Relaxed structures from a DFT study of interstitial Cu at the P core of the Lomer edge dislocation in GaP (F-43m)

They can include metastable forms and reference structures, such as a clean host or a free molecule. Learned potentials proposed many of the starting structures, and made any amorphous part.

The defect in the dipole's cell (CuGa280P280, charge +1), relaxed in r2SCAN:
561
Lattice="19.1433 -19.3605 -1.9294 19.1434 19.3605 1.9258 0 0 15.4207" pbc="T T T"
Ga 19.169 -17.303 -0.002
P 17.363 -15.868 -0.002
P 21.182 -15.921 -0.002
Ga 19.659 -11.773 -0.002
Ga 23.493 -11.808 -0.002
Ga 15.915 -11.67 -0.001
Ga 12.163 -11.501 -0.001
P 25.492 -10.459 -0.003
P 21.594 -10.39 -0.002
P 14.087 -10.254 -0.001
P 17.824 -10.337 -0.001
P 10.233 -10.236 -0.001
Ga 8.295 -6.406 -0.001
Ga 12.122 -6.406 -0.001
Ga 15.873 -6.307 -0.001
Ga 19.591 -6.223 -0.002
Ga 23.447 -6.213 -0.003
Ga 27.378 -6.132 -0.003
Ga 31.326 -6.132 -0.003
P 10.208 -5.157 -0.001
P 6.458 -5.02 -0.001
P 13.958 -5.021 -0.001
P 17.658 -4.839 -0.002
P 21.467 -4.829 -0.002
P 25.353 -4.775 -0.003
P 33.348 -4.774 -0.003
P 29.352 -4.661 -0.003
Ga 8.997 -1.185 -0.001
Ga 11.418 -1.189 -0.001
Ga 5.325 -0.788 0
Ga 15.086 -0.789 -0.002
Ga 1.471 -0.713 0
Ga 18.939 -0.717 -0.002
Ga 22.819 -0.68 -0.005
Ga 35.876 -0.672 -0.003
Ga 26.778 -0.593 -0.003
Ga 31.934 -0.588 -0.004
P 18.788 -18.647 1.926
Ga 21.398 -14.555 1.926
Ga 17.588 -14.509 1.927
P 23.406 -13.203 1.925
P 19.545 -13.141 1.926
P 15.841 -12.996 1.926
Ga 14.073 -8.962 1.928
Ga 17.825 -8.997 1.926
Ga 21.598 -9.001 1.925
Ga 25.484 -9.029 1.925
Ga 10.212 -8.946 1.932
P 8.273 -7.699 1.927
P 12.148 -7.697 1.928
P 15.951 -7.623 1.927
P 19.691 -7.591 1.926
P 23.53 -7.615 1.925
P 27.417 -7.567 1.925
Ga 10.207 -3.877 1.927
Ga 6.577 -3.71 1.927
Ga 13.838 -3.713 1.927
Ga 17.462 -3.483 1.926
Ga 21.28 -3.456 1.925
Ga 25.217 -3.381 1.925
Ga 33.485 -3.378 1.925
Ga 29.356 -3.234 1.925
P 8.452 -2.425 1.927
P 11.964 -2.427 1.927
P 4.917 -2.126 1.927
P 15.496 -2.126 1.926
P 19.282 -2.065 1.926
P 23.14 -2.036 1.925
P 35.559 -2.034 1.924
P 27.151 -1.936 1.925
P 31.553 -1.932 1.925
Ga 7.858 1.832 1.927
Ga 12.552 1.832 1.926
Ga 3.885 2.013 1.927
Ga 16.523 2.011 1.926
Ga 20.374 2.054 1.926
Ga 24.11 2.06 1.926
Ga 34.53 2.117 1.924
Ga 27.702 2.522 1.926
Ga 31.025 2.52 1.924
P 10.207 2.983 1.927
P 5.988 3.33 1.927
P 14.422 3.329 1.926
P 18.369 3.44 1.926
P 22.181 3.492 1.926
P 25.718 3.724 1.925
P 32.936 3.769 1.925
P 29.384 4.112 1.924
Cu 27.365 5.346 1.924
Ga 8.268 7.412 1.927
Ga 12.146 7.412 1.927
Ga 16.063 7.552 1.926
Ga 19.898 7.587 1.926
Ga 23.641 7.693 1.925
Ga 27.419 7.94 1.925
P 10.207 8.879 1.927
P 14.066 8.901 1.926
P 17.964 8.97 1.926
P 21.734 9.025 1.925
P 25.462 9.113 1.925
Ga 16.111 13.149 1.926
Ga 19.965 13.14 1.926
Ga 23.685 13.059 1.925
P 18.089 14.533 1.926
P 21.898 14.523 1.926
Ga 19.173 -17.303 3.854
P 17.368 -15.869 3.854
P 21.185 -15.921 3.853
Ga 19.658 -11.773 3.854
Ga 23.493 -11.808 3.853
Ga 15.913 -11.67 3.855
Ga 12.158 -11.5 3.864
P 25.492 -10.459 3.853
P 21.593 -10.39 3.853
P 14.084 -10.255 3.856
P 17.822 -10.337 3.854
P 10.219 -10.244 3.856
Ga 8.295 -6.407 3.857
Ga 12.122 -6.406 3.856
Ga 15.873 -6.307 3.854
Ga 19.591 -6.223 3.853
Ga 23.447 -6.213 3.853
Ga 27.378 -6.132 3.853
Ga 31.326 -6.132 3.853
P 10.208 -5.157 3.854
P 6.459 -5.02 3.855
P 13.958 -5.02 3.855
P 17.658 -4.839 3.854
P 21.467 -4.829 3.853
P 25.353 -4.775 3.853
P 33.348 -4.774 3.853
P 29.352 -4.661 3.853
Ga 8.997 -1.185 3.854
Ga 11.418 -1.189 3.855
Ga 5.325 -0.788 3.855
Ga 15.086 -0.789 3.854
Ga 1.471 -0.713 3.855
Ga 18.939 -0.716 3.854
Ga 22.819 -0.68 3.856
Ga 35.877 -0.672 3.852
Ga 26.776 -0.594 3.853
Ga 31.934 -0.588 3.854
P 7.424 0.516 3.855
P 12.987 0.516 3.854
P 3.519 0.667 3.855
P 16.892 0.667 3.853
P 20.766 0.711 3.854
P 24.652 0.777 3.86
P 34.048 0.784 3.852
P 28.233 1.279 3.864
P 30.471 1.282 3.863
Ga 10.206 4.449 3.854
Ga 6.151 4.712 3.855
Ga 14.261 4.712 3.854
Ga 18.156 4.805 3.855
Ga 21.963 4.848 3.859
Ga 25.62 5.089 3.908
Ga 33.053 5.088 3.856
Ga 29.388 5.376 3.895
P 8.247 5.968 3.854
P 12.166 5.967 3.854
P 16.15 6.157 3.854
P 20.011 6.22 3.854
P 23.707 6.372 3.855
P 27.424 6.604 3.897
P 31.305 6.585 3.855
Ga 10.208 10.322 3.854
Ga 14.074 10.332 3.854
Ga 17.959 10.36 3.854
Ga 21.732 10.367 3.854
Ga 25.486 10.409 3.856
P 16.028 11.745 3.854
P 23.606 11.742 3.853
P 12.141 11.794 3.854
P 19.866 11.77 3.853
Ga 18.276 15.907 3.854
Ga 22.093 15.881 3.854
P 20.273 17.297 3.853
P 18.789 -18.648 5.781
Ga 21.398 -14.554 5.781
Ga 17.587 -14.509 5.781
P 23.406 -13.203 5.78
P 19.544 -13.141 5.781
P 15.84 -12.995 5.782
Ga 10.212 -8.951 5.789
Ga 14.073 -8.962 5.784
Ga 17.825 -8.997 5.781
Ga 21.598 -9.001 5.78
Ga 25.483 -9.029 5.78
P 8.273 -7.701 5.783
P 12.146 -7.699 5.783
P 15.951 -7.622 5.782
P 19.69 -7.591 5.781
P 23.53 -7.615 5.78
P 27.417 -7.567 5.78
Ga 10.207 -3.877 5.782
Ga 6.577 -3.71 5.782
Ga 13.839 -3.712 5.782
Ga 17.462 -3.482 5.781
Ga 21.28 -3.456 5.781
Ga 25.219 -3.38 5.781
Ga 33.485 -3.378 5.78
Ga 29.355 -3.231 5.78
P 8.452 -2.424 5.782
P 11.964 -2.427 5.782
P 4.918 -2.126 5.783
P 15.496 -2.125 5.781
P 19.283 -2.064 5.781
P 23.14 -2.037 5.783
P 35.559 -2.033 5.78
P 27.15 -1.934 5.782
P 31.554 -1.932 5.782
Ga 7.859 1.832 5.782
Ga 12.552 1.832 5.782
Ga 3.887 2.012 5.783
Ga 16.525 2.012 5.781
Ga 20.381 2.055 5.782
Ga 24.16 2.11 5.787
Ga 34.534 2.116 5.781
Ga 27.704 2.56 5.79
Ga 31.01 2.568 5.787
P 10.207 2.983 5.782
P 5.989 3.33 5.782
P 14.423 3.329 5.782
P 18.371 3.439 5.782
P 22.188 3.49 5.784
P 25.759 3.751 5.801
P 32.948 3.769 5.782
P 29.351 4.108 5.795
Ga 8.268 7.412 5.782
Ga 12.145 7.412 5.782
Ga 16.063 7.553 5.782
Ga 19.897 7.588 5.783
Ga 23.639 7.694 5.789
Ga 27.409 7.909 5.844
P 10.207 8.879 5.782
P 14.065 8.901 5.782
P 17.963 8.97 5.782
P 21.732 9.026 5.782
P 25.465 9.111 5.783
Ga 16.111 13.149 5.782
Ga 19.965 13.14 5.781
Ga 23.685 13.058 5.782
P 18.089 14.533 5.781
P 21.898 14.523 5.781
Ga 19.173 -17.302 7.709
P 17.368 -15.869 7.708
P 21.185 -15.921 7.708
Ga 19.658 -11.773 7.708
Ga 23.493 -11.808 7.708
Ga 15.912 -11.669 7.709
Ga 12.151 -11.502 7.709
P 25.492 -10.459 7.708
P 21.593 -10.39 7.708
P 10.21 -10.253 7.71
P 14.081 -10.259 7.709
P 17.822 -10.337 7.709
Ga 8.294 -6.407 7.71
Ga 12.121 -6.406 7.709
Ga 15.874 -6.307 7.709
Ga 19.591 -6.223 7.708
Ga 23.447 -6.213 7.708
Ga 27.378 -6.131 7.708
Ga 31.325 -6.131 7.708
P 10.207 -5.157 7.71
P 6.459 -5.02 7.71
P 13.958 -5.02 7.709
P 17.658 -4.838 7.709
P 21.467 -4.829 7.709
P 25.353 -4.775 7.708
P 33.348 -4.774 7.708
P 29.351 -4.66 7.708
Ga 8.997 -1.185 7.709
Ga 11.418 -1.189 7.71
Ga 5.325 -0.788 7.71
Ga 15.086 -0.789 7.709
Ga 1.471 -0.713 7.71
Ga 18.94 -0.715 7.709
Ga 22.822 -0.675 7.71
Ga 35.876 -0.672 7.707
Ga 26.776 -0.584 7.709
Ga 31.93 -0.582 7.709
P 7.425 0.516 7.71
P 12.987 0.516 7.709
P 3.519 0.667 7.71
P 16.893 0.667 7.709
P 20.767 0.712 7.709
P 24.652 0.78 7.71
P 34.049 0.784 7.707
P 28.234 1.283 7.713
P 30.475 1.287 7.71
Ga 10.206 4.449 7.71
Ga 6.151 4.713 7.71
Ga 14.261 4.712 7.709
Ga 18.157 4.806 7.709
Ga 21.967 4.851 7.711
Ga 25.651 5.093 7.717
Ga 33.05 5.092 7.71
Ga 29.358 5.369 7.715
P 8.247 5.968 7.71
P 12.166 5.968 7.71
P 16.15 6.157 7.709
P 20.012 6.22 7.709
P 23.717 6.364 7.71
P 27.418 6.564 7.717
P 31.289 6.571 7.71
Ga 10.207 10.323 7.71
Ga 14.074 10.332 7.709
Ga 17.959 10.361 7.709
Ga 21.731 10.368 7.71
Ga 25.485 10.406 7.715
P 16.027 11.745 7.709
P 23.605 11.741 7.709
P 12.141 11.794 7.71
P 19.865 11.771 7.709
Ga 18.276 15.908 7.709
Ga 22.093 15.881 7.708
P 20.273 17.298 7.708
P 18.789 -18.648 9.636
Ga 21.398 -14.554 9.636
Ga 17.587 -14.509 9.636
P 23.406 -13.203 9.636
P 19.544 -13.141 9.636
P 15.84 -12.995 9.636
Ga 10.212 -8.951 9.63
Ga 14.073 -8.962 9.634
Ga 17.825 -8.997 9.636
Ga 21.598 -9.001 9.636
Ga 25.484 -9.029 9.635
P 8.272 -7.701 9.637
P 12.146 -7.699 9.636
P 15.951 -7.622 9.636
P 19.69 -7.591 9.636
P 23.53 -7.615 9.636
P 27.417 -7.567 9.635
Ga 10.207 -3.877 9.637
Ga 6.577 -3.71 9.637
Ga 13.839 -3.712 9.637
Ga 17.463 -3.482 9.636
Ga 21.28 -3.456 9.636
Ga 25.219 -3.378 9.635
Ga 33.484 -3.377 9.635
Ga 29.354 -3.23 9.635
P 8.452 -2.424 9.637
P 11.964 -2.427 9.637
P 4.918 -2.126 9.638
P 15.496 -2.125 9.636
P 19.283 -2.064 9.636
P 23.141 -2.036 9.636
P 35.559 -2.034 9.635
P 27.15 -1.933 9.635
P 31.553 -1.932 9.635
Ga 7.859 1.832 9.637
Ga 12.552 1.832 9.637
Ga 3.887 2.013 9.638
Ga 16.525 2.012 9.636
Ga 20.382 2.057 9.636
Ga 24.166 2.114 9.636
Ga 34.534 2.117 9.634
Ga 27.701 2.57 9.635
Ga 31.006 2.571 9.635
P 10.207 2.983 9.637
P 5.989 3.33 9.637
P 14.423 3.329 9.637
P 18.371 3.439 9.636
P 22.189 3.489 9.636
P 25.756 3.763 9.635
P 32.947 3.769 9.635
P 29.352 4.115 9.635
Ga 8.268 7.412 9.637
Ga 12.145 7.412 9.637
Ga 16.063 7.553 9.637
Ga 19.898 7.589 9.636
Ga 23.645 7.694 9.636
Ga 27.412 7.864 9.635
P 10.207 8.88 9.637
P 14.065 8.901 9.637
P 17.963 8.97 9.637
P 21.734 9.025 9.636
P 25.478 9.101 9.636
Ga 16.11 13.149 9.637
Ga 19.965 13.141 9.636
Ga 23.684 13.059 9.636
P 18.089 14.534 9.636
P 21.897 14.524 9.636
Ga 19.173 -17.303 11.563
P 17.367 -15.869 11.563
P 21.185 -15.921 11.563
Ga 19.658 -11.773 11.563
Ga 23.493 -11.808 11.563
Ga 15.913 -11.67 11.563
Ga 12.157 -11.5 11.555
P 25.492 -10.459 11.563
P 21.593 -10.39 11.563
P 14.084 -10.255 11.562
P 17.822 -10.337 11.564
P 10.219 -10.244 11.563
Ga 8.295 -6.407 11.563
Ga 12.122 -6.406 11.562
Ga 15.873 -6.307 11.564
Ga 19.591 -6.223 11.563
Ga 23.447 -6.213 11.563
Ga 27.378 -6.131 11.563
Ga 31.325 -6.131 11.563
P 10.208 -5.157 11.565
P 6.459 -5.02 11.565
P 13.958 -5.02 11.564
P 17.658 -4.839 11.564
P 21.467 -4.829 11.563
P 25.353 -4.775 11.563
P 33.348 -4.774 11.563
P 29.352 -4.66 11.562
Ga 8.997 -1.185 11.565
Ga 11.418 -1.189 11.565
Ga 5.325 -0.788 11.565
Ga 15.086 -0.789 11.564
Ga 1.471 -0.713 11.566
Ga 18.94 -0.715 11.564
Ga 22.822 -0.675 11.562
Ga 35.876 -0.672 11.562
Ga 26.777 -0.584 11.562
Ga 31.93 -0.582 11.561
P 7.425 0.516 11.565
P 12.987 0.516 11.564
P 3.519 0.667 11.566
P 16.893 0.667 11.564
P 20.767 0.712 11.563
P 24.652 0.78 11.562
P 34.049 0.784 11.561
P 28.234 1.284 11.558
P 30.475 1.287 11.56
Ga 10.206 4.449 11.565
Ga 6.151 4.713 11.565
Ga 14.261 4.712 11.564
Ga 18.157 4.806 11.564
Ga 21.967 4.851 11.561
Ga 25.651 5.093 11.554
Ga 33.05 5.092 11.56
Ga 29.358 5.369 11.556
P 8.247 5.968 11.565
P 12.166 5.968 11.565
P 16.15 6.157 11.564
P 20.012 6.22 11.564
P 23.717 6.364 11.561
P 27.418 6.564 11.553
P 31.289 6.571 11.56
Ga 10.207 10.323 11.565
Ga 14.074 10.332 11.564
Ga 17.959 10.361 11.564
Ga 21.731 10.368 11.562
Ga 25.484 10.406 11.556
P 16.027 11.746 11.564
P 23.605 11.742 11.562
P 12.141 11.794 11.565
P 19.865 11.771 11.564
Ga 18.276 15.908 11.564
Ga 22.093 15.881 11.564
P 20.273 17.297 11.564
Ga 27.408 7.91 13.425
P 18.788 -18.648 13.491
Ga 21.398 -14.555 13.491
Ga 17.588 -14.509 13.49
P 23.406 -13.203 13.491
P 19.545 -13.141 13.491
P 15.841 -12.995 13.492
Ga 14.073 -8.962 13.49
Ga 17.825 -8.997 13.491
Ga 21.598 -9.001 13.491
Ga 25.484 -9.029 13.491
Ga 10.212 -8.946 13.487
P 8.273 -7.699 13.493
P 12.147 -7.697 13.491
P 15.951 -7.623 13.491
P 19.691 -7.591 13.491
P 23.53 -7.615 13.491
P 27.417 -7.567 13.49
Ga 10.207 -3.877 13.492
Ga 6.577 -3.711 13.492
Ga 13.838 -3.713 13.492
Ga 17.462 -3.482 13.491
Ga 21.279 -3.456 13.49
Ga 25.218 -3.38 13.49
Ga 33.485 -3.378 13.49
Ga 29.355 -3.231 13.49
P 8.452 -2.425 13.492
P 11.964 -2.427 13.492
P 4.918 -2.126 13.493
P 15.496 -2.126 13.491
P 19.282 -2.065 13.491
P 23.14 -2.037 13.489
P 35.559 -2.033 13.49
P 27.15 -1.935 13.488
P 31.554 -1.932 13.489
Ga 7.859 1.832 13.493
Ga 12.552 1.832 13.492
Ga 3.887 2.013 13.493
Ga 16.524 2.012 13.491
Ga 20.381 2.056 13.49
Ga 24.16 2.11 13.486
Ga 34.534 2.116 13.488
Ga 27.703 2.56 13.481
Ga 31.01 2.569 13.482
P 10.207 2.983 13.492
P 5.989 3.33 13.493
P 14.423 3.329 13.492
P 18.371 3.439 13.491
P 22.188 3.49 13.489
P 25.759 3.752 13.47
P 32.948 3.769 13.488
P 29.35 4.108 13.476
Ga 8.268 7.412 13.492
Ga 12.145 7.412 13.492
Ga 16.063 7.553 13.492
Ga 19.897 7.588 13.49
Ga 23.639 7.694 13.482
P 10.207 8.88 13.492
P 14.065 8.901 13.492
P 17.963 8.97 13.492
P 21.732 9.026 13.49
P 25.464 9.112 13.489
Ga 16.111 13.149 13.492
Ga 19.965 13.14 13.491
Ga 23.685 13.058 13.489
P 18.089 14.533 13.492
P 21.898 14.523 13.491
P 7.424 0.516 15.42
P 12.986 0.516 15.419
P 3.519 0.666 15.421
P 16.892 0.666 15.419
P 20.766 0.711 15.418
P 24.652 0.776 15.412
P 34.048 0.784 15.417
P 28.233 1.28 15.407
P 30.471 1.282 15.406
Ga 10.206 4.449 15.42
Ga 6.151 4.712 15.42
Ga 14.261 4.712 15.419
Ga 18.156 4.805 15.418
Ga 21.963 4.848 15.414
Ga 25.62 5.089 15.363
Ga 33.053 5.088 15.414
Ga 29.388 5.378 15.374
P 8.247 5.968 15.42
P 12.166 5.967 15.42
P 16.15 6.157 15.419
P 20.011 6.22 15.419
P 23.707 6.372 15.417
P 27.424 6.605 15.374
P 31.305 6.585 15.416
Ga 10.208 10.323 15.42
Ga 14.074 10.332 15.42
Ga 17.959 10.36 15.419
Ga 21.732 10.367 15.418
Ga 25.486 10.409 15.415
P 16.028 11.745 15.42
P 23.606 11.742 15.418
P 12.141 11.794 15.42
P 19.866 11.77 15.419
Ga 18.276 15.908 15.419
Ga 22.093 15.881 15.419
P 20.273 17.297 15.419
